First-principles data

1. ZrTiO4 (Pmma), (100) surface, 5.8 Å film: LDA+U ionisation energy 6.59 eV
2. GeSi2 (C2/m, #12), (001) slab, H-passivated thin film, t = 19.2 Å: vdW-DF-cx ionisation energy 4.47 eV